First-principles data

Compound  Space group  Case  Functional  Remark  Result
MnCo3  Pm-3m  -  MEAM (force field)  without LO-TO splitting  maximum zone-center phonon frequency (no LO-TO splitting) 241 cm^-1
Zn4OTe3  P-43m  +3% biaxial strain parallel to (001)  HSE06  -  lowest optical-branch frequency at the BZ center (negative for an imaginary mode) 56.23 cm^-1